formula & symmetry & system & theory & remark & result \\
\hline
[Zn(C2H3N4)(H2O)5]⁺(aq) & - & octahedral, singlet, ligand bound by 1 ring N; ligand, in any protonation state: 3-amino-1,2,4-triazole & ωB97M-V/SMD//B3LYP-D4 with no outer waters & - & partial charge on Zn from IAO population analysis 1.55 e; intrinsic atomic orbital charge on the 3-amino-1,2,4-triazole ligand -0.70 e; IAO charge per coordinated H2O (avg.) 0.03 e; IAO partial charge of the most positively charged hydrogen atom 0.434 e \\
gas-phase dissociation AlCl(OMe) → Al(OMe) + Cl & - & - & B2GP-PLYP-D3(BJ)//ωB97X-D3(BJ) & not checked against measurements & bond dissociation energy D_0 2.97 eV \\
H-covered Si(110) & - & reaction Si3H8(g) + H* → Si2H5* + SiH4(g) (exchange with a surface group; the molecule's Si atom gives one of its own H atoms to the leaving group, and takes the surface's) at a surface Si atom, 1.25 nm² cell & r2SCAN+rVV10 & - & r(Si-Si), bond formed, in the product geometry 2.36 Å; Si-H bond length of the newly formed bond in the product 1.49 Å \\
amorphous InGaZnO4 of low density (5.24 g/cm³) & - & Ga atom (bonded to 4 O at 1.82 to 1.86 Å), defect-free, quenched sample 3 & LAK on r2SCAN geometries & such values missed their lab check; a learned potential made the glass & C_Q(⁷¹Ga) -15.4 MHz \\
gas-phase reaction Nb(NtBu)(OEt)3 → Nb(NtBu)(OEt)2 + OEt & - & - & a collision-limit estimate on ωB97M-V//PBE0-D3(BJ) & not checked against measurements & common logarithm of an upper bound on the high-pressure-limit rate constant in s⁻¹ at 200 °C -27.4; common logarithm of an upper bound on the high-pressure-limit rate constant in s⁻¹ at 300 °C -19.0; common logarithm of an upper bound on the high-pressure-limit rate constant in s⁻¹ at 400 °C -13.0 \\
isolated neutral Ge–Nb diatomic system & - & putative electronic ground state & scalar-relativistic r2SCAN & - & E_HOMO at R = 1.3 Å -4.09 eV; E_HOMO at R = 1.4 Å -3.84 eV; E_HOMO at R = 1.5 Å -3.45 eV; E_HOMO at R = 1.6 Å -4.07 eV; E_HOMO at R = 1.8 Å -4.44 eV; E_HOMO at R = 2 Å -4.60 eV \\
isolated neutral B–S diatomic system & - & zero of energy at infinitely separated atoms, lowest electronic state obtained & scalar-relativistic MP2 & not checked against measurements & V(r = 0.07 Å) 10364.0 eV; V(r = 0.1 Å) 6154.5 eV; V(r = 0.125 Å) 4331.2 eV; V(r = 0.15 Å) 3209.5 eV; V(r = 0.2 Å) 1958.6 eV; V(r = 0.25 Å) 1292.6 eV \\
dissociation of [Zr(OH)3(H2O)3]⁺ into [Zr(OH)4(H2O)2] and H⁺ in aqueous solution & - & - & PBE0-D3(BJ)/SMD//B3LYP-D4 with 12 explicit outer waters & the same calculation in ωB97M-V/SMD missed its lab check; the method's mean absolute error on like measurements is 2.2 log units & −log₁₀ K_a (T = 25 °C) 5.2 \\
isolated neutral Kr–Nb diatomic system & - & lowest-lying state found, classical elastic scattering, repulsive part of the interaction, vs. relative kinetic energy & scalar-relativistic LDA & not checked against measurements & momentum-transfer cross section at 100 eV 4.90 Å²; momentum-transfer cross section at 300 eV 3.02 Å²; momentum-transfer cross section at 1000 eV 1.59 Å²; momentum-transfer cross section at 3000 eV 0.832 Å² \\
one Hf atom on a free-standing pristine MoS2 monolayer with the trigonal prismatic 1H structure & - & - & HSE06+rVV10 on r2SCAN+rVV10 geometries & not checked against measurements; assumes that the spin changes freely; a lower state that displaces an atom of the sheet isn't counted & through-sheet diffusion barrier from the deepest site 2.29 eV \\
the gas-phase dissociative electron attachment e⁻ + ZnEtBr → ZnEt⁻ + Br & - & - & B2GP-PLYP-D3(BJ)//ωB97X-D3(BJ) & not checked against measurements & 0 K thermochemical threshold energy 3.32 eV \\
4H-SiC & P63mc & Ni on Si's site, 4H polytype, hexagonal (h) Si site, charge -1, 3 unpaired electrons, no free-carrier scattering, averaged over directions & PBEsol (partly with r2SCAN force constants) + T-matrix and Boltzmann transport & the same calculation in r2SCAN missed its lab check on dopants that give free carriers; the defect's scattering is probably a little low; leaves out scattering by the defect's spin or reorientation; from a small supercell, whose images affect the defect strongly & threshold defect concentration (10% decrease in lattice thermal conductivity κ_lat, 300 K) 3.9e+18 cm^-3; threshold defect concentration (50% decrease in lattice thermal conductivity κ_lat, 300 K) 8.9e+19 cm^-3 \\
clean Si(001) 2×1 & - & reaction BH3(g) → BH2* + H* (dissociative adsorption; BH2 goes to the Sb atom and H to the Si atom) at the two atoms of one dimer (bare Si and bare Sb), surface cell area 2.36 nm² & RPBE//r2SCAN+rVV10 & r2SCAN+rVV10 missed its lab check on barriers; a higher saddle may lie on the way; other bonds change too & E_a,rev 0.77 eV \\
self-trapped holes (peroxide, charge state +2) in amorphous In-Zn-O (In:Zn = 1:5) & - & charge +2, as a peroxide ion, with O bonded to Zn at 2.02 Å, Zn at 2.04 Å, Zn at 2.50 Å, and O bonded to Zn at 1.95 Å, In at 2.22 Å & DFT (r2SCAN) & a learned potential made the glass; the holes would rather be in the valence band & bond length d(O-O) 1.493 Å; ω_max of the defect (harmonic, host fixed) 849 1/cm; mean Bader atomic charge Q_B of the specified O atoms -0.69 e \\
β-Si3N4(0001) with 6.0 OH and 6.0 NH per nm² & - & reaction Mo(C6H6)2 → Mo(C6H6)* + C6H6, 1.50 nm² cell & optB88-vdW//r2SCAN+rVV10 & r2SCAN+rVV10 missed its lab check on barriers; a lower path may exist; from a constrained structure, not a true saddle; the slab has a lower form & energy barrier with respect to the adsorbed state 2.78 eV \\
bare Co(0001) & - & MoO2Cl2 adsorbed, 0.84 nm² cell & rev-vdW-DF2//r2SCAN+rVV10 & this method missed its lab check on desorption & molecular adsorption energy (negative if bound) -2.22 eV \\